[LDA] Si [Ia-3], +3% biaxial strain in the (001) plane, other dimensions held: energy relative to the unstrained cell = 20.67 meV/atom, mean in-plane stress, positive in tension = 6.087 GPa
[r²SCAN+D3(BJ)-ATM] InOCl [Fddd] (remark: doubtful: the gap is so narrow that the bands may be inverted): mean electron mass = 0.13 m_e
[r²SCAN+D3(BJ)] Ga2Al2SbAs3 [Amm2]: mean electron mass = 0.15 m_e
[Tersoff (force field)] Ge3Si [P3m1], +2.4% biaxial strain in the (0001) plane, other dimensions held (remark: without LO-TO splitting): top optical phonon = 416 cm-1
[PBEsol] VPbNSb [P3m1]: energy of formation = -0.26 eV/atom
[PET-MAD-S 1.6 (machine-learned potential)] ordered Si0.5Ge0.25Sn0.25 [Pmm2], +1% isotropic strain within the (001) plane: energy relative to the unstrained cell = 1.657 meV/atom, mean in-plane stress, positive in tension = 1.085 GPa
[PBEsol] RuVS4 [P21/c], P = 5 GPa: density of states within about 0.4 eV of the Fermi level = 0.312 states/eV per atom, spin polarisation near the Fermi level = 7.99 %, largest spin moment on one atom = 2.112 μB
[r2SCAN] NbC [P63mc]: density of states within about 0.4 eV of the Fermi level = 0.476 states/eV per atom
[PBE] ordered W0.5Mo0.5S2, two-dimensional crystal: electron affinity = 4.12 eV
[LDA] PbSnSeTe [R3m], -3.6% [0001] uniaxial strain, lateral dimensions fixed: energy relative to the unstrained cell = 8.803 meV/atom, uniaxial stress, positive in tension = -2.844 GPa
[PBE] hcp Cu: density = 8.722 g/cm³, mean distance to the nearest neighbour = 2.576 Å, lattice constant a = 2.577 Å, lattice constant c = 4.206 Å, mean distance from the Cu site to its 12 nearest neighbours = 2.577 Å; vs expt.: Cu (phase not stated): density = 8.96 g/cm³ (cubic)
[LAK] CuNiCo [I4mm]: net moment = 0.86 μB/atom
[revPBE] NiCoGeSi [P21/m]: density of states within about 0.2 eV of the Fermi level = 0.415 states/eV per atom
[rSCAN] TiZr2HfO8 [P2/m]: calculated smallest direct gap = 2.186 eV
[PBE+D3(BJ)] Mo2WTaS8 [P-6m2] (remark: doubtful): density of states within about 0.4 eV of the Fermi level = 0.173 states/eV per atom
[r2SCAN] MgS [P3m1]: static permittivity = 6.3; vs expt.: MgS (rock salt, Fm-3m): static permittivity = 11
[PBE] ZrCo2Si6 [I4/mmm]: energy of formation = -0.42 eV/atom
[PBEsol] TaTi4C5 [I4/mmm]: volume = 10.1 Å³/atom
[PBEsol] CoPb2N2 [I4/mmm] (remark: not the ground state): density = 9.999 g/cm³, mean distance to the nearest neighbour = 2.006 Å, lattice constant a = 3.799 Å, lattice constant c = 11.54 Å, mean distance from the Co site to its 2 nearest neighbours = 1.764 Å
[PW91] ordered W0.5Mo0.5Se2, two-dimensional crystal, biaxial strain ε∥ = +2%: electron affinity = 4.07 eV
[PBE] AuLa2Ge3Si3 [Amm2], P = 1 GPa: density of states within about 0.2 eV of the Fermi level = 0.270 states/eV per atom
[PBE+D3(BJ)] ZrGeTe [P4/nmm], -1.2% uniaxial strain along [001]: lowest optical phonon at the zone centre (negative if imaginary) = 94.74 cm⁻¹
[r2SCAN] cubic Laves phase Co2Ti (remark: doubtful): density of states within about 0.2 eV of the Fermi level = 0.837 states/eV per atom, spin polarisation near the Fermi level = -27.04 %, largest spin moment on one atom = 1.460 μB
[PBE] rutile SnO2 [P42/mnm]: bulk modulus = 171 GPa; vs expt.: bulk modulus = 205 GPa